First-principles data

1. indium vacancy near the a-HfO2/a-In2O3 interface, 3.0 Å from interface 1 on the amorphous In2O3 side: HISS (remark: one site in one model; a metastable level in HSE06; the glass itself may hold the carrier; includes a wider rearrangement of the stack; the same calculation in HSE06 missed its lab check) thermodynamic charge-state transition energy (+1/0) measured from the valence band top of amorphous In2O3 1.99 eV, thermodynamic charge-state transition energy (-2/-3) measured from the valence band top of amorphous In2O3 2.17 eV